Q: What does HSE06 give for P incorporated on the Al sublattice (P(Al)) in 2H-aluminium nitride (charge +1, spin 1/2, about Cs symmetry, nucleus: Al with 4 N at 1.86 to 1.93 Å, 3.15 Å from the atom with the most spin, mean of 2 alike) (remark: this charge is never the stable one; the isotropic part lacks core polarization)?
A: The isotropic hyperfine parameter a for ²⁷Al is 25.3 MHz and the ²⁷Al dipolar hyperfine coupling b (A∥ = a_iso + 2b) is 1.93 MHz.

Q: What does r²SCAN on HSE06 geometries give for the vacancy–Si complex (Va(Al)–Si(Al)) in corundum (aluminum(III) oxide) (charge 0, spin 1, about C1 symmetry, nucleus: Al with 6 O at 1.84 to 1.99 Å, 1.87 Å from the atom with the most spin, mean of 2 alike) (remark: the isotropic part lacks core polarization)?
A: The isotropic hyperfine parameter a for ²⁷Al is -9.42 MHz and the ²⁷Al dipolar hyperfine coupling b (A∥ = a_iso + 2b) is 0.52 MHz.